First-principles data

r²SCAN-D4//PBE0-D3(BJ) gives the gas-phase reaction BBr3 + HF → BFBr2 + HBr a reaction enthalpy at 298 K of -71.3 kJ/mol. r²SCAN+rVV10 predicts that the band of the O-H stretch of weakly hydrogen-bonded OH bonded to Si (one mode per cell) at the reacting site after the step O-HfCl3* + H2S → O-HfCl2(SH)* + HCl (earlier: HfCl4 binds at O-H and loses Cl as HCl) on α-cristobalite SiO2(101) slab bearing 4.9 single silanols (≡Si-OH) per square nanometer of surface (A_cell = 1.6 nm²) (remark: not checked against measurements; the product may have lower forms) has an infrared intensity (per cell, field normal to the surface) of 220 km/mol. r²SCAN-D4/SMD//B3LYP-D4 with no outer waters and a literature proton hydration energy gives the 2-electron reduction of [Pt(OH)3(H2O)3]⁺ to [Pt(OH)3(H2O)]⁻ and 2 H2O in aqueous solution (remark: the same calculation in ωB97M-V/SMD missed its lab check; the method's mean absolute error on like measurements is 0.26 V) a standard reduction potential vs SHE of 0.44 V. HISS gives a missing Si atom (v_Si) in sinoite (Si2N2O) (net magnetization 1 μB (q = +1), 0 μB (q = 0)) (remark: such values missed their lab check) a relaxation energy (charge +1, from the geometry of charge 0) of 1.13 eV, a Huang Rhys factor (charge +1, from the geometry of charge 0) of 20, an effective phonon energy (charge +1, along the +1/0 configuration coordinate) of 48 meV, a relaxation energy (charge 0, from the geometry of charge +1) of 1.22 eV, a Huang Rhys factor (charge 0, from the geometry of charge +1) of 21 and an effective phonon energy (charge 0, along the +1/0 configuration coordinate) of 52 meV. harmonic transition-state theory on r²SCAN+rVV10//rev-vdW-DF2 gives the reaction Mo(N(CH3)2)4* → Mo(N(CH3)2)3* + N(CH3)2* on Mo(111) (remark: the same calculation in rev-vdW-DF2 missed its lab check on barriers) a log10 of the forward rate constant in s⁻¹ (200 °C) of 12.3, a log10 of the forward rate constant in s⁻¹ (300 °C) of 12.4, a log10 of the forward rate constant in s⁻¹ (400 °C) of 12.4, a log10 of the backward rate constant in s⁻¹ (300 °C, per site at unit coverages) of -17.0 and a log10 of the reaction probability per collision from the gas (300 °C) of 0.0. DFT (r2SCAN) gives an In atom (neighbours O at 2.07, 2.08, 2.10, 2.17 and 2.24 Å; nearest metal Ga at 2.92 Å; 2.35 Å from the defect) at an O vacancy (charge +1; the missing O was bonded to 3 In; nearest metals In at 2.0 Å, In at 2.2 Å, In at 2.3 Å, Ga at 3.3 Å and Ga at 3.7 Å) in underdense amorphous InGaZnO4 of density 4.75 g/cm³ (remark: a learned potential made the glass; this form is never the stable one in HSE06) a net s spin on the atom (in its PAW sphere) of 0.009 electrons, a net p spin on the atom (in its PAW sphere) of 0.003 electrons and a net d spin on the atom (in its PAW sphere) of 0.003 electrons. DFT (LDA) predicts that monoclinic Hf0.5Zr0.5O2, space group P21/c, doped with gadolinium (6.25% of cation sites) and containing 1.56% compensating oxygen vacancies (coherent with the (001) plane of the polar phase at -1% biaxial strain, in its own most stable orientation, one SQS supercell (Hf15Zr15Gd2O63)) (remark: not checked against measurements) has a shortest edge of the pseudocubic cell of 4.965 Å, a middle edge of the pseudocubic cell of 5.161 Å and a longest edge of the pseudocubic cell of 5.301 Å. RPBE//rev-vdW-DF2 gives CH3N(CH3)CH2CN(CH2)CH3 adsorbed on Si-terminated NiSi2(111) (remark: the same calculation in rev-vdW-DF2 missed its lab check) a formation energy (against CH4(g), NH3(g) and H2(g)) of 8.39 eV.